Calculated properties

* BaPd2Si2 (space group P4/mmm), (001) surface, alternative slab cut: r2SCAN meta-GGA surface energy 0.96 J/m2
* LiCu5P2S8 (space group Pm), (012) surface: r2SCAN meta-GGA surface energy 0.30 J/m2
* defect chalcopyrite CdAl2Te4 (space group I-4), (100) surface: r2SCAN+rVV10 surface energy 0.55 J/m2
* Cu2BeSnTe4 (space group I-4), (110) surface: r2SCAN+rVV10 (remark: may be polar) surface energy 0.56 J/m2
* chalcopyrite ZnSiSb2, (101) surface: r2SCAN meta-GGA (remark: may be polar) surface energy 0.73 J/m2
* BaAg2GeSeS3 (space group Cm), (11-1) surface: r2SCAN meta-GGA (remark: perhaps lowered by a distortion) surface energy 0.44 J/m2
* orthorhombic silver sulphate (space group Fddd), (113) surface: r2SCAN+rVV10 surface energy 0.54 J/m2
* ZrSi2-type LuGe2, (111) surface, alternative slab cut: r2SCAN meta-GGA surface energy 1.11 J/m2
* monoclinic Nb6C5 (space group C2/m), (100) surface: r2SCAN meta-GGA surface energy 1.86 J/m2
* iron trialuminide (space group P42/mnm), (112) surface, spin polarisation off: r2SCAN meta-GGA (remark: may be polar) surface energy 1.98 J/m2
* LaNi2Si2 (space group I4/mmm), (105) surface, no spin: r2SCAN meta-GGA surface energy 1.39 J/m2
* Ta3Re2 (space group I4/mmm), (107) surface: DFT (PBEsol) surface energy 3.43 J/m2
* PtGa (space group P63/mmc), (21-30) surface: r2SCAN meta-GGA surface energy 1.24 J/m2
* cobalt aluminide (space group Imma), (001) surface: r2SCAN meta-GGA surface energy 1.95 J/m2
* Pb2Ta2O7 (space group C2/c), (31-1) surface: r2SCAN+rVV10 surface energy 0.87 J/m2
* Sc3PdCu (space group P4/nmm), (111) surface: r2SCAN meta-GGA surface energy 1.35 J/m2
* rhombohedral tungsten disulphide, (11-20) surface: r2SCAN+rVV10 surface energy 2.26 J/m2
* HZO (space group I41/a), (001) surface: r2SCAN meta-GGA surface energy 1.43 J/m2
* potassium-intercalated graphite (KC8), (001) surface: r2SCAN+rVV10 surface energy 0.28 J/m2
* Nb2SiC (space group P63/mmc), (20-21) surface: r2SCAN meta-GGA surface energy 2.16 J/m2
* LaCu3Al2 (space group Cmmm), (201) surface: r2SCAN meta-GGA surface energy 1.37 J/m2
* V4AlC3 MAX phase (space group P63/mmc), (10-12) surface: r2SCAN meta-GGA surface energy 2.37 J/m2
* MnNi2 (space group Immm), (001) surface: r2SCAN meta-GGA surface energy 2.30 J/m2
* ZrNiB2 (space group Cmcm), (131) surface, no spin: r2SCAN meta-GGA surface energy 2.53 J/m2